{"compound": "monoclinic Ti5Te", "space_group": "C2/m", "method": "DFT (PBEsol)", "volume [Å³/atom]": 17.2}